Task: estimate the r2SCAN result for CrPd8Au2 in C2/m.
Answer: average Cr Bader charge 1.07 e, average Pd Bader charge -0.10 e and average Au Bader charge -0.14 e

Task: estimate the r²SCAN shifted to the HSE06 gap result for Rb2Al2Sb2O7 in P-3m1.
Answer: refractive index n (λ → ∞) 1.76, ε∞ 3.08, n at 589 nm 1.80, long-wavelength refractive-index anisotropy 0.059, Δn at 589 nm 0.072 and V-number 27

Task: estimate the r2SCAN result for La4InGe3 in Pmm2.
Answer: La 5d contribution to N(EF) in states per eV per La atom 0.73, La 4f contribution to N(EF) in states per eV per La atom 0.081, In 5s contribution to N(EF) in states per eV per In atom 0.016, In 5p contribution to N(EF) in states per eV per In atom 0.27, Ge 4s contribution to N(EF) in states per eV per Ge atom 0.031 and Ge 4p contribution to N(EF) in states per eV per Ge atom 0.23

Task: estimate the r2SCAN result for Dy3CoGaS7 in P63 (remark: 4f levels left out).
Answer: energy above the convex hull 26 meV atom⁻¹, density 5.72 g/cc and net non-4f magnetic moment 0.00 μB per formula unit